{"compound": "In5Ga2P7", "space_group": "R3m", "method": "r2SCAN+D4", "mean electron effective mass [m_e]": 0.18}
{"compound": "Al6As5Sb", "space_group": "P3m1", "method": "DFT-PBEsol", "mean electron effective mass [m_e]": 0.17}
{"compound": "TlK2AsF6", "space_group": "R3", "method": "DFT-r2SCAN", "mean electron effective mass [m_e]": 0.89}
{"compound": "SrBaS2O8", "space_group": "P-3m1", "method": "DFT-PBEsol", "mean electron effective mass [m_e]": 0.66}
{"compound": "InCu4La", "space_group": "F-43m", "method": "DFT-HSE06", "mean electron effective mass [m_e]": 1.18}
{"compound": "AlBaNaH6", "space_group": "F-43m", "method": "DFT-PBEsol", "mean electron effective mass [m_e]": 0.41}
{"compound": "ZnCd3Mg2S6", "space_group": "P-4m2", "method": "DFT-r2SCAN", "mean electron effective mass [m_e]": 0.21}
{"compound": "GaNaSe2", "space_group": "I-42d", "method": "DFT-r2SCAN", "mean electron effective mass [m_e]": 0.24}
{"compound": "AgAuAl2Se4", "space_group": "I-4", "method": "DFT-PBEsol", "mean electron effective mass [m_e]": 0.08}
{"compound": "CsNa2TlCl4", "space_group": "P2/m", "method": "DFT-PBEsol", "mean electron effective mass [m_e]": 0.62}
{"compound": "SrRb2O2", "space_group": "P-3m1", "method": "mBEEF", "remark": "doubtful: the gap is so narrow that the bands may be inverted", "mean electron effective mass [m_e]": 0.25}
{"compound": "SnLa2BaO6", "space_group": "R3", "method": "DFT-PBEsol", "mean electron effective mass [m_e]": 0.52}
{"compound": "TiCdCu2S2Se2", "space_group": "Fmm2", "method": "DFT-PBEsol", "mean electron effective mass [m_e]": 0.81}
{"compound": "Rh3P3I5F", "space_group": "P31m", "method": "HSE06+D3(BJ)", "mean electron effective mass [m_e]": 0.42}
{"compound": "Al6P3As2Sb", "space_group": "P3m1", "method": "DFT-r2SCAN", "mean electron effective mass [m_e]": 0.37}
{"compound": "Al4GaInSb6", "space_group": "P3m1", "method": "DFT-r2SCAN", "mean electron effective mass [m_e]": 0.09}
{"compound": "Mg2Cd2STeSe2", "space_group": "Amm2", "method": "DFT-r2SCAN", "mean electron effective mass [m_e]": 0.18}
{"compound": "AgYSe2", "space_group": "P2/m", "method": "rMS-RPBEl", "remark": "doubtful", "mean electron effective mass [m_e]": 0.51}
{"compound": "Ga5In2P7", "space_group": "I-4m2", "method": "DFT-PBEsol", "mean electron effective mass [m_e]": 0.11}
{"compound": "AlPOTe3", "space_group": "P1", "method": "DFT-PBEsol", "mean electron effective mass [m_e]": 0.43}
{"compound": "PbSrLi2As2", "space_group": "P-3m1", "method": "DFT-PBEsol", "remark": "doubtful", "mean electron effective mass [m_e]": 0.12}
{"compound": "TiLi2Se3", "space_group": "Imm2", "method": "DFT-r2SCAN", "remark": "doubtful", "mean electron effective mass [m_e]": 1.71}
{"compound": "Li4BaP2", "space_group": "R-3m", "method": "MVS", "mean electron effective mass [m_e]": 0.47}
{"compound": "Bi7AsS12", "space_group": "Pm", "method": "r2SCAN+D3(BJ)", "mean electron effective mass [m_e]": 0.66}
{"compound": "In2RbCsO4", "space_group": "I-4", "method": "MGGAC", "mean electron effective mass [m_e]": 0.38}
{"compound": "Cd3Mg2STe4", "space_group": "R3m", "method": "DFT-r2SCAN", "mean electron effective mass [m_e]": 0.15}
{"compound": "ScHg2AgSe4", "space_group": "I-42m", "method": "DFT-HSE06", "mean electron effective mass [m_e]": 0.21}
{"compound": "WSrMg2O6", "space_group": "C2/m", "method": "rev-vdW-DF2", "mean electron effective mass [m_e]": 0.93}
{"compound": "NaBTiO4", "space_group": "I-4", "method": "DFT-PBEsol", "remark": "doubtful", "mean electron effective mass [m_e]": 4.66}
{"compound": "Ag2ZnMgCs2Se4", "space_group": "C222", "method": "DFT (LDA)", "mean electron effective mass [m_e]": 0.24}
{"compound": "K2Li2SnTe4", "space_group": "Fmm2", "method": "DFT-PBEsol", "mean electron effective mass [m_e]": 0.41}
{"compound": "AlGa2BN4", "space_group": "R3m", "method": "DFT-HSE06", "mean electron effective mass [m_e]": 0.39}